bare Mo(110), reaction Ru(EtCp)2 → C14H17Ru* + H* (by C-H scission; Ru(EtCp)2 = bis(ethylcyclopentadienyl)ruthenium) at a full inhibitor layer of acetic acid (bound by AcOH → C2H3O* + O* + ½ H2; 3.9 per nm²), 1.54 nm² cell; r2SCAN+rVV10 (remark: not checked against measurements); transition-state energy (relative to the separated reactants): 0.72 eV; activation barrier (from the adsorbed state): 1.75 eV; shift of the transition-state energy by the inhibitor (inhibited less uninhibited surface, each at its best site): 3.81 eV; reaction energy (from the separated reactants to the adsorbed products): -0.19 eV
a-SiO₂ (4.1 OH/nm²), reaction O-H* + MoO2Cl2 → O-MoO2Cl* + HCl at a full inhibitor layer of CF3COOH (bound by CF3COOH + OH* → C2O2F3* + H2O; 3.4 per nm²), 1.45 nm² supercell; r2SCAN+rVV10 (remark: not checked against measurements; one patch of a glass that a learned potential made; the slab has a lower form); transition-state energy (relative to the separated reactants): 0.85 eV; activation barrier (from the adsorbed state): 1.38 eV; reaction energy (from the separated reactants to the adsorbed products): 0.34 eV; reaction energy (from the separated reactants to the separated products): 0.62 eV
a-Al₂O₃ (7.2 OH/nm²), reaction O-H* + Ru(tmm)(CO)3 → O-Ru(CO)3(tmm·H)* (Ru(tmm)(CO)3 = tricarbonyl(trimethylenemethane)ruthenium) at a full inhibitor layer of (dimethylamino)trimethylsilane (bound by SiMe3(NMe2) + H* → SiC3H9* + C2H7N; 2.7 per nm²), less one molecule per cell,, 1.11 nm² supercell; HSE06-D3(BJ)//r2SCAN+rVV10 (remark: not checked against measurements; one patch of a glass that a learned potential made; the slab has a lower form); transition-state energy (relative to the separated reactants): 0.54 eV; activation barrier (from the adsorbed state): 1.36 eV; shift of the transition-state energy by the inhibitor (inhibited less uninhibited surface, each at its best site): -0.11 eV; reaction energy (from the separated reactants to the adsorbed products): -0.47 eV
bare TiN(100), reaction MoCl5 → MoCl4* + Cl* at a full inhibitor layer of butyltrihydroxysilane (bound by Si(nBu)(OH)3 → SiC4H11O3* + ½ H2; 5.6 per nm²), less one molecule per cell,, 1.78 nm² cell; r2SCAN+rVV10 (remark: not checked against measurements; an unconfirmed saddle); transition-state energy (relative to the separated reactants): -1.38 eV; shift of the transition-state energy by the inhibitor (inhibited less uninhibited surface, each at its best site): 4.25 eV
Cu₂O(100) model of the Cu native oxide, with 5.6 bridging OH sites per nm², reaction [C2H3O2]* + MoCl5 → Cl* + [C2H3O2]MoCl4* at a full inhibitor layer of acetic acid (bound by AcOH + OH* → C2H3O2* + H2O; 5.6 per nm²), less one molecule per cell,, 1.43 nm² supercell; HSE06-D3(BJ)//r2SCAN+rVV10 (remark: not checked against measurements; from a constrained structure, not a true saddle; the constraint may raise the top); transition-state energy (relative to the separated reactants): -0.94 eV; activation barrier (from the adsorbed state): 0.58 eV
bare ruthenium(0001), reaction HfCp(NMe2)3 → Hf(C5H5)(NMe2)2* + NMe2* (HfCp(NMe2)3 = (cyclopentadienyl)tris(dimethylamido)hafnium) at a full inhibitor layer of C6H6 (bound by C6H6 → C6H6*; 2.5 per nm²), 1.57 nm² supercell; r2SCAN+rVV10 (remark: not checked against measurements; includes a rearrangement of the surface; the inhibitors move aside, over an unknown barrier); transition-state energy (relative to the separated reactants): 1.91 eV; activation barrier (from the adsorbed state): 2.74 eV; shift of the transition-state energy by the inhibitor (inhibited less uninhibited surface, each at its best site): 4.40 eV
a-Si₃N₄ with 4.3 NH₂/nm² and 4.3 NH/nm², reaction [C5H7O2]* + Hf(NMe2)4 → NMe2* + [C5H7O2]Hf(NMe2)3 (Hf(NMe2)4 = tetrakis(dimethylamido)hafnium) at a full inhibitor layer of acetylacetone (enol) (bound by Hacac + NH2* → C5H7O2* + NH3; 3.4 per nm²), 1.16 nm² supercell; optB88-vdW//r2SCAN+rVV10 (remark: not checked against measurements; from a constrained structure, not a true saddle; its edge-sharing tetrahedra may be unusually reactive; one patch of a glass that a learned potential made; other bonds change too; the slab has a lower form); transition-state energy (relative to the separated reactants): 4.33 eV; activation barrier (from the adsorbed state): 5.50 eV
bare Cu(111), reaction Hf(OtBu)4 → Hf(OtBu)3* + OtBu* (Hf(OtBu)4 = tetrakis(tert-butoxo)hafnium) at a full inhibitor layer of 3-hexyne (bound by hexyne → C6H9* + ½ H2; 2.7 per nm²), 1.48 nm² cell; optB88-vdW//r2SCAN+rVV10 (remark: not checked against measurements; a higher saddle may lie on the way; an unconfirmed saddle); transition-state energy (relative to the separated reactants): 2.20 eV; activation barrier (from the adsorbed state): 3.58 eV; shift of the transition-state energy by the inhibitor (inhibited less uninhibited surface, each at its best site): 2.96 eV